Ba2CuSbO6 [Fm-3m] by r2SCAN meta-GGA -> formation energy -2.01 eV atom⁻¹
AlOF [Pmmn] by r2SCAN meta-GGA -> density ρ 3.40 g/cm³, cohesive energy Ec 5.93 eV atom⁻¹
Ca2Ir2B [C2/c] by r2SCAN meta-GGA -> density ρ 8.76 g/cm³, cohesive energy Ec 5.41 eV atom⁻¹, total DOS at the Fermi energy 0.251 per eV per atom
RbMn2Zn2As3 [#166] by r²SCAN+rVV10 -> mean atomic volume 22.2 Å3/atom
PdClF [P21] by r²SCAN+rVV10 -> calculated bandgap 0.88 eV
ThUSb4 [#99] by r²SCAN+rVV10 -> formation energy -0.73 eV atom⁻¹
Na2PbP4O12 [#140] by DD-r²SCANH with spin-orbit coupling -> calculated bandgap 8.06 eV
SrAlSiH [#156] by r²SCAN+rVV10 -> mean atomic volume 18.9 Å3/atom
Ba2SrSnSe4 [#10] by r²SCAN+rVV10 -> net spin moment 0.00 Bohr magnetons per atom
Cu3TeS3I [#160] by r²SCAN+rVV10 -> formation energy -0.14 eV atom⁻¹
Sr2CoTaO6 [Fm-3m] by r2SCAN meta-GGA -> calculated bandgap 1.70 eV
Pb2Mg(BO3)2 [#166] by r²SCAN+rVV10 -> calculated bandgap 2.70 eV